non-crystalline InGaZnO4 formed by cooling at 3 kelvin per picosecond, Zn atom (neighbours O at 1.85, 1.91 and 2.00 Å; nearest metal Ga at 2.87 Å; 1.99 Å from the defect) at an O vacancy (charge +1; the missing O was bonded to 2 In, 1 Ga and 1 Zn; nearest metals Ga at 1.6 Å, Zn at 2.0 Å, In at 2.1 Å, In at 2.5 Å and Zn at 3.3 Å); HSE06 on r2SCAN geometries (remark: not checked against measurements; a learned potential made the glass; the isotropic part lacks core polarization; this form is never the stable one in HSE06); isotropic part of the ⁶⁷Zn hyperfine interaction: 45.8 MHz; ⁶⁷Zn HFC tensor principal value of least magnitude: 35.7 MHz; ⁶⁷Zn hyperfine principal value (intermediate in magnitude): 40.8 MHz; largest-magnitude ⁶⁷Zn A-tensor principal component: 60.9 MHz
amorphous SiO2 film surface with an areal OH density of 4.1/nm², reaction [CH3O3S]* + HfCl4 → Cl* + [CH3O3S]HfCl3 at a full inhibitor layer of methanesulfonic acid (bound by MeSO3H + OH* → CH3SO3* + H2O; 3.4 per nm²), 1.45 nm² cell; ωB97M-V//r2SCAN+rVV10 (remark: not checked against measurements; one patch of a glass that a learned potential made; the slab has a lower form); apparent activation energy relative to the separated reactants: -0.22 eV; activation energy E_a referenced to the adsorbed state: 1.29 eV; ΔE_r for forming the adsorbed products from the non-interacting reactants: -0.97 eV; reaction energy to the fully separated products, referenced to the separated reactants: 0.46 eV